{"compound": "near-surface diffusion of atomic N into the Ir(111) slab", "system": "1.7 N/nm², most stable site at depth ≤ 2.15 Å → most stable site at 2.15–4.3 Å depth", "method": "BEEF-vdW on rescaled rev-vdW-DF2 geometries", "remark": "not checked against measurements; not the effective barrier, as the route passes a lower minimum that would trap the atom", "energy of the saddle point relative to the starting site, without zero-point energy [eV]": 3.30}
{"compound": "inward H diffusion at the ε-TaN(10-11) surface with N termination", "system": "H overlayer of areal density 9.5 nm⁻² (8 atoms per cell), most weakly held atom penetrating from its optimal site no more than 2.15 Å beneath the surface to its optimal site 2.15 to 4.3 Å beneath it, remainder left adsorbed", "method": "BEEF-vdW on rescaled rev-vdW-DF2 geometries", "remark": "not checked against measurements; not the effective barrier, as the route passes a lower minimum that would trap the atom", "energy of the saddle point relative to the starting site, without zero-point energy [eV]": 2.13}